DFT results

r2SCAN+rVV10 with HSE06 band edges run on ZnMgSe2 (Pmn21), Al on the Mg site, growth conditions giving the lowest defect formation energy finished: formation energy in the +1 charge state with the Fermi level at the valence band maximum = -1.84 eV, formation energy in the 0 charge state with the Fermi level at the valence band maximum = 1.10 eV, formation energy in the -1 charge state with the Fermi level at the valence band maximum = 4.64 eV
r2SCAN+rVV10 with HSE06 band edges run on γ-Sr2GeSe4, Sr interstitial, growth conditions giving the lowest defect formation energy (remark: further charges may be stable) finished: formation energy in the +2 charge state with the Fermi level at the valence band maximum = -1.17 eV